DFT results

[LAK on r²SCAN geometries] amorphous InGaZnO4 (cooled at 3 K/ps), O atom (bonded to 1 In and 2 Ga; 3.10 Å from the defect) at an O vacancy holding one H (charge +1; as H on metal; the missing O was bonded to 3 In and 1 Zn; nearest metals Zn at 2.0 Å, In at 2.0 Å, In at 2.7 Å, In at 3.1 Å and Ga at 3.3 Å) (remark: such values missed their lab check; a learned potential made the glass): oxygen-17 quadrupolar coupling C_Q = 4.01 MHz